First-principles data

Calculations on Ba3Cu2P4 (C2/m) with HISS (remark: doubtful) yield an electronic density of states near the Fermi level (within about 0.2 eV) of 0.305 states/eV per atom.
With HSE06, we obtain for Nb2Mo5 (C2/m) an electronic density of states near the Fermi level (within about 0.2 eV) of 0.413 states/eV per atom.
With HSE12s, we obtain for PbCoIrMn (No. 216) an electronic density of states near the Fermi level (within about 0.2 eV) of 0.363 states/eV per atom, a near-EF spin polarization of -6.96 %, a Hill shear modulus of 47.54 GPa, a VRH Young's modulus of 127.0 GPa, an elastic modulus C11 of 161.6 GPa and an elastic modulus C12 of 112.6 GPa.
Calculations on Cu₄AgRh₃ (No. 8) with r2SCAN yield an electronic density of states near the Fermi level (within about 0.2 eV) of 1.088 states/eV per atom.
With r2SCAN, we obtain for BiHg₂BaSb (No. 11) an electronic density of states near the Fermi level (within about 0.2 eV) of 0.335 states/eV per atom.
Calculations on Pd₅V (No. 65) with r2SCAN yield an electronic density of states near the Fermi level (within about 0.2 eV) of 0.994 states/eV per atom, a near-EF spin polarization of 49.71 % and a largest local magnetic moment (spin contribution) of 1.605 μ_B.
With HSE06, we obtain for Ti₃SiB (No. 63) (4 GPa) an electronic density of states near the Fermi level (within about 0.2 eV) of 0.471 states/eV per atom.
With PBEsol+SOC, we obtain for TiAg5 (P4/mmm) an electronic density of states near the Fermi level (within about 0.2 eV) of 0.625 states/eV per atom, a largest local magnetic moment (spin contribution) of 0.692 μ_B and a maximum magnitude of the site-projected orbital moment of 0.014 μ_B.
Calculations on HgIn₂Te₂ (No. 11) with PBEsol yield an electronic density of states near the Fermi level (within about 0.2 eV) of 0.379 states/eV per atom.
Calculations on Pt₆TiHf₃ (No. 38) with mBEEF yield an electronic density of states near the Fermi level (within about 0.2 eV) of 0.479 states/eV per atom.
Calculations on InCuAu₂ (No. 119) with r²SCAN+SOC yield an electronic density of states near the Fermi level (within about 0.2 eV) of 0.286 states/eV per atom and a mean Fermi velocity ⟨vF⟩ of 10.53 10⁵ m/s.
Calculations on MgCuSTe (P4/mmm) (at 4.5 GPa) with PBEsol+D3(BJ) yield an electronic density of states near the Fermi level (within about 0.2 eV) of 0.365 states/eV per atom and a mean Fermi velocity ⟨vF⟩ of 6.048 10⁵ m/s.
With HSE06, we obtain for Al₂Co₂Ge (No. 164) an electronic density of states near the Fermi level (within about 0.2 eV) of 0.399 states/eV per atom.
With r²SCAN+rVV10, we obtain for MgZrFeGe2 (C2/m) an electronic density of states near the Fermi level (within about 0.2 eV) of 0.612 states/eV per atom.
Calculations on BaGeBi₂ (No. 63) with r2SCAN (remark: doubtful) yield an electronic density of states near the Fermi level (within about 0.2 eV) of 0.355 states/eV per atom.
With PBEsol, we obtain for NiAl2Se4 (C2/m) (on the lattice of NiCo2Se4) an electronic density of states near the Fermi level (within about 0.2 eV) of 0.368 states/eV per atom.